Calculated properties

Compound & Symmetry & Method & Remark & Energy of mixing from TlGaTe2 and TlGaSe2 in the I4/mcm structure [meV/atom] \\
\hline
TlGaTeSe & Ima2 & PW91 & doubtful: it includes the strain energy of another functional's geometry & 10.43 \\